DFT results

- pyroxene-type BiGaO₃: r²SCAN+rVV10 bulk modulus B 99 GPa